| Formula | Space group | Theory | Remark | Result |
|---|---|---|---|---|
| Ga2Al2N3P | P3m1 | r2SCAN | - | mean atomic volume 12.8 Å^3/atom |
| thortveitite-type cadmium pyrovanadate | - | r2SCAN | - | E_form -2.19 eV atom⁻¹ |
| Sr2AgZn | P4/mmm | PBEsol | without LO-TO splitting | ω_max(Γ) 122 1/cm |
| LaWO4 | Cmmm, #65 | PBEsol | - | ρ 7.518 g/cm³; mean nearest-neighbour (NN) spacing 2.021 Å; lattice constant a 7.141 Å; unit-cell edge length b 7.145 Å; c 3.348 Å; mean La-site bond distance (CN = 6) 2.381 Å |